DFT results

GaN, pair made of oxygen on the nitrogen site and interstitial fluorine, charge +1, spin 1/2, about C1 symmetry, nucleus: Ga with 4 N at 1.94 to 1.95 Å, 1.95 Å from the atom with the most spin
functional: HSE06
remark: this charge is never the stable one
⁶⁹Ga quadrupole coupling constant: 16.1 MHz
ηQ: 0.83
Voronoi atomic spin population ρ: -0.007 electrons
s-orbital spin population in the atom's PAW sphere: -0.004 electrons
site-projected net spin of p character (PAW sphere): -0.010 electrons
Nd↑ − Nd↓ in the atom's PAW sphere: 0.004 electrons

the aqueous cleavage of the Si-C bond of Si(OH)3-C(SiH3)3 (a cluster model of SiC or SiCO) by water, 3 further explicit waters, in pure water, direct path with no adduct
functional: LC-ωPBE-D3(BJ)/SMD//B3LYP-D4
remark: this method missed its lab check
Gibbs free energy of activation ΔG‡ at 25 °C for the greatest climb from the reactants or any previously reached minimum: 135.2 kJ mol⁻¹
log10 of the reaction rate per bond in 1/s from the Eyring equation for pure water at 25 °C: -10.9

the reaction Ti(N(CH3)2)2* → Ti(CH3NCH2)(N(CH3)2)* + H* on Si/Ti-terminated C54-TiSi2(131) (axes a < b < c)
functional: RPBE//rev-vdW-DF2
remark: this method puts whole depositions too far uphill
energy of reaction with all species adsorbed separately: 0.21 eV

reactant-side complex (gas-phase ligand exchange, Al(CH3)2Cl + AlH(CH3)2 → AlH(CH3)Cl + Al(CH3)3), singlet
functional: ωB97X-D3(BJ)
entropy difference ΔS vs. free reactants (298 K, 1 bar): -189.4 J/(mol K)
internuclear distance R(Al–Al) of the extra bond between the two reacting species: 2.81 angstrom
Mayer bond order of the additional Al–Al bond between the two reactants: 0.17
additional inter-reactant Cl–Al bond distance: 2.30 angstrom
Mayer bond order of the extra chlorine–aluminum bond connecting the two reactant fragments: 0.61
sum of Hirshfeld charges on the atoms of the first reactant: 0.01 e

gaseous CH3CHFCH3, name: 2-fluoropropane
functional: ωB97M-V//ωB97X-D3(BJ)
remark: unsure, as CCSD(T) disagrees
vertical IE: 11.81 eV

hydroxylated α-Al2O3(0001) (15.3 nm⁻² bridging OH) with 1.5 nm⁻² adsorbed HF, 1.37 nm² cell
functional: r2SCAN+rVV10
remark: a rebuilt layer, which a real surface needn't reach; from a provisional projection
ICOHP(F-Al), mean for added F bonded to 2 Al: -4.90 eV
average covalent bond order ICOBI between F and Al for newly added F bonded to 2 Al: 0.34

borosilicate glass with four B to 15 Si (modelled as Si30B8O72), one Ar atom, at one cell's lowest site, centred 3.39 Å from the nearest atom of the undisturbed glass, closest contact Ar to O 3.41 Å, at rest
functional: r2SCAN+rVV10
remark: the glass is a bond-switching model
ω_harm of the guest (highest mode, fixed host): 30 1/cm

Mo(NMe2)4 adsorbed on Si(100)-(2×1), with one OH and one H on each dimer, and every OH on the same side of the row, coverage 0.85 per nm², intact
functional: RPBE-D3//r2SCAN+rVV10
remark: not checked against measurements; the gap nearly closes, so it's sensitive to the cell and method
adsorption energy (negative if bound): -0.81 eV

gas-phase reaction [InBr]2 → 2 InBr
functional: a collision-limit estimate on ωB97M-V//PBE0-D3(BJ)
remark: not checked against measurements
log10 of an upper bound on the high-pressure rate constant in s⁻¹ at 200 °C: 7.3
log10 of an upper bound on the high-pressure rate constant in s⁻¹ at 300 °C: 8.9
log10 of an upper bound on the high-pressure rate constant in s⁻¹ at 400 °C: 10.1

C6* (chain) → CCCC* + C2* on Mo(321), chain-C6: a chain of bare carbon atoms
functional: r2SCAN+rVV10//rev-vdW-DF2
remark: not checked against measurements
energy of reaction with all species adsorbed separately: -0.70 eV

shorted Al0.75Sc0.25N thin-film capacitor (wurtzite structure, (0001) orientation) with TiB2(0001) electrodes terminated by titanium, 8 cation planes thick, ordered alloy with zigzag chains of the rarer cation, AlB2-type TiB2 strained to fit the film, abrupt single-domain model, at the interface that the polarization points toward
functional: r2SCAN+rVV10
remark: not checked against measurements; the electrode is strained by up to 6.8%
distance along the interface normal from the film's last cations to the 1st electrode layer: 2.22 angstrom
buckling of the first electrode layer: 0.06 angstrom
areal Bader charge density of the nearer half of the electrode: 3.10 e/nm²
average net Bader charge of the outermost N in the film: -2.29 e
maximum vertical offset Δz of the film's N from its outermost cations (positive toward the electrode): -0.38 angstrom

gas-phase reaction RuF5 → RuF4 + F
functional: ωB97M-V//PBE0-D3(BJ)
remark: not checked against measurements
heat of reaction, ΔH, at 298 K: 243.8 kJ mol⁻¹

ZnInGaO4 [R3m], iron on the gallium site, ordered model, charge +1, 4 unpaired electrons
functional: r2SCAN
Fe displacement from the ideal lattice site: 0.01 angstrom

O-covered Ir(111) (0.25 ML, fcc sites, 2×2), I atom (bonded to Hf) of intact adsorbed HfI4, coverage 0.98 per nm²
functional: r2SCAN ΔSCF on r2SCAN+rVV10 geometries
remark: not checked against measurements; partly dissociated, with a bond stretched by over 18%; at best metastable, as a reacted form is lower; a bond of the surface opens
I 3d5/2 BE shift (after adding the work function of the surface without adsorbates, reference: I attached to Hf in HfI4 vapor): -1.94 eV
initial-state component of the I 3d5/2 binding energy shift with respect to I bound to Hf in gaseous HfI4, vacuum-referenced by adding the adsorbate-free surface's work function: -0.24 eV
final-state relaxation contribution to the I 3d5/2 chemical shift from iodine bonded to hafnium in the free HfI4 molecule, vacuum-referenced by adding the adsorbate-free surface's work function: -1.70 eV

amorphous SiO2 with 4.1 OH/nm², reaction C3H9Si* + H2 → C3H10Si + H* at a full inhibitor layer of (diethylamino)trimethylsilane (bound by SiMe3(NEt2) + H* → SiC3H9* + C4H11N; 2.8 per nm²), 1.45 nm² cell, gas at 10 Pa
functional: transition-state theory on HSE06-D3(BJ)//r2SCAN+rVV10
remark: r2SCAN+rVV10 missed its lab check on layers' densities and losses; one patch of a glass that a learned potential made; the loss may only thin the layer; the slab has a lower form
log10 of the net rate per site in s⁻¹ at 150 °C, ignoring competing reactions: -26.7
log10 of the net rate per site in s⁻¹ at 250 °C, ignoring competing reactions: -21.0
log10 of the net rate per site in s⁻¹ at 350 °C, ignoring competing reactions: -17.2
log10 of the net rate per site in s⁻¹ at 450 °C, ignoring competing reactions: -14.4

MoP [P-6m2], Ru on P's site, rich limits set by the pure elements or spontaneous vacancies, ignoring other compounds
functional: optB86b-vdW on r2SCAN geometries
remark: not checked against measurements
Ru impurity formation energy in the Mo-rich limit, referenced to bulk Ru: 3.09 eV
Ru impurity formation energy in the P-rich limit, referenced to bulk Ru: 4.46 eV

klockmannite CuSe [P63/mmc], r2SCAN structure
functional: r2SCAN + SOC
⟨vF⟩: 5.32 ×10⁵ m/s

perovskite SrTiO3 with 1 Zr for Ti in 4 formula units, (001) film at +2% biaxial strain, space group P1, pseudocubic axes a ≤ b, single domain at 0 K and fixed strain
functional: PBEsol
remark: the same calculation in r2SCAN+rVV10 missed its lab check; for one orientation of the dopants; seems to include a switch that may be irreversible; the cell is polar, so this may be a frozen ferroelectric's response; r2SCAN+rVV10 missed a lab check of how strain shifts anatase's soft mode; omits the quantum motion that keeps real SrTiO3 non-polar
P_ind normal to the film (E = 1 MV/cm, softer sense): 25.57 μC cm⁻²
energy stored per unit volume at a through-thickness field of 1 MV/cm of the softer polarity: 2.26 J/cm³

HfZrO4 [Pc], gallium on the hafnium site, net spin 1 μB at charge 0 and 0 μB at charge -1
functional: HISS
remark: the same atoms are lower as another defect; the host also self-traps holes; such barriers missed their lab check, and real ones can be far lower
classical activation energy for hole capture at charge -1, from the CC diagram: 0.00 eV
nonradiative hole capture barrier in the Marcus approximation, charge state -1 before capture: 0.00 eV

SiO2 on Si(001), Si dangling bond (backed by three Si, a model of the Pb1 centre) with added F near the interface, 0.7 Å into the Si from interface 2
functional: HSE06
remark: one site in one model; the site was built around H, so may be tight; a lower structure may be missing; not checked against measurements
binding energy ΔEb at EF − EV(Si) = 0 (reference: F interstitial 7.0 Å into the Si, positive for a bound state): 2.46 eV
binding energy Eb vs. F_i located 7.0 Å into the Si (EF at mid-gap of Si, positive = bound): 3.02 eV
fluorine binding energy relative to its interstitial position 7.0 Å into the silicon (Fermi energy at the conduction-band minimum of Si, positive if favourable): 2.84 eV

dissociation of gaseous Mo(OH)3⁻ into Mo(OH)2 and OH⁻
functional: ωB97M-V//ωB97X-D3(BJ)
remark: not checked against measurements
ΔE_diss(0 K): 3.47 eV

gaseous NbF5(NH3), name: amminepentafluoroniobium
functional: ωB97X-D3(BJ)
E_ZPE: 1.377 eV

bare W(110), reaction PhSH → SPh* + H* (by S-H scission; PhSH = benzenethiol), 1.13 nm² cell, gas at 10 Pa
functional: transition-state theory on optB88-vdW//r2SCAN+rVV10
remark: r2SCAN+rVV10 missed its lab check on sticking probabilities; an upper limit; no saddle was found
log10 of the net rate per site in s⁻¹ at 150 °C, ignoring competing reactions: 4.4
log10 of the net rate per site in s⁻¹ at 250 °C, ignoring competing reactions: 4.3
log10 of the net rate per site in s⁻¹ at 350 °C, ignoring competing reactions: 4.3
log10 of the net rate per site in s⁻¹ at 450 °C, ignoring competing reactions: 4.3

gas-phase reaction [BiBr3]2 → 2 BiBr3
functional: PBE0-D3(BJ)
remark: not checked against measurements
ΔH_diss(298 K): 48.6 kJ mol⁻¹
ΔS(298 K, 1 bar) for the reaction: 168 J/(mol K)

the gas-phase dissociative ionization e⁻ + Htriaz → CH3CHNNNHCH(CH3)2 + CH3⁺ + 2 e⁻, parent molecule: 1,3-diisopropyltriazene
functional: B2GP-PLYP-D3(BJ)//ωB97X-D3(BJ)
remark: this method's mean absolute error is over its lab check's limit
reaction threshold energy from thermochemistry at 0 K: 12.74 eV

hybrid organosilica glass (SiCOH) with CH2 substituted for one in four bridging oxygens (simulation cell Si32C16O48H32), one Ar atom, at one cell's bottleneck, in a ring of 11 Si, 3 C and 8 O atoms, centred 0.89 Å from the nearest atom of the undisturbed glass, closest contact Ar to H 2.37 Å
functional: r2SCAN on r2SCAN+rVV10 geometries
remark: not checked against measurements; the glass is a bond-switching model
percolation barrier for permeation through the glass, measured from the free gas: 1.33 eV
energy barrier for diffusion along the easiest path through the glass (highest point minus lowest-energy site): 1.41 eV

reaction Y(OH)2(g) → Y(OH)(g) + OH(g)
functional: r2SCAN-D4//ωB97X-D3(BJ)
remark: not checked against measurements
bond strength (BDE, 0 K): 5.26 eV

monoclinic ZrO2 [P21/c], interstitial P
functional: DD-RSH-CAM
remark: a lower state may be missing; an unsure finite-size correction; this method missed its lab check
transition level (+5/+3) above Ev: 3.22 eV
transition level (+5/+3) below Ec: 3.07 eV

IrOF3 + F⁻ channel of DEA to gaseous IrOF4
functional: B2GP-PLYP-D3(BJ)//ωB97X-D3(BJ)
remark: not checked against measurements
reaction threshold energy from thermochemistry at 0 K: -0.93 eV

TaN(100) (cubic, clean, distorted), C atom (bonded to 3 H and Si; one of 4 alike) of intact adsorbed SiMe3(NHSiMe3), coverage 0.65 per nm²
functional: r2SCAN ΔSCF on r2SCAN+rVV10 geometries
remark: its lab check passed, but had no case like this; the thin slab distorts; the surface is metastable, as it has a lower form; the slab is probably too thin, so it may be 0.4 eV off; at best metastable, as a reacted form is lower; the hole is probably overscreened in this small cell
C 1s core-level binding energy relative to EF (calibrated against one experimental peak): 285.93 eV

Si_Al–C_N pair at the 180° (21-30) domain wall in wurtzite AlN, an IDB* with a kink every 2½ cells, whose step moves those kinks, charge 0, defect at (0.333, 0.667, 0) and (0.333, 0.667, -0.5) of the non-polar parent's cell, one defect per 82 Å² of wall
functional: PBEsol on r2SCAN+rVV10 geometries
remark: not checked against measurements
barrier to the wall stepping through the defect in the more favorable direction: 0.436 eV
Ea for the wall step through the defect, harder direction: 1.105 eV
Ea for domain-wall motion past the defect (overall, easy direction): 1.109 eV
highest overall energy barrier for domain-wall motion past the defect in the harder direction: 1.877 eV
energy barrier for moving the defect-free domain wall over the same wall area: 0.940 eV

single Sb atom on suspended single-layer 1T-SnS2 with one V_S in the top face, where it lands from above, in a periodic sheet of 47 atoms
functional: r2SCAN+rVV10
highest occupied level relative to vacuum on the atom side: -6.22 eV
lowest unoccupied eigenvalue aligned to the electrostatic vacuum potential on the atom's side: -5.58 eV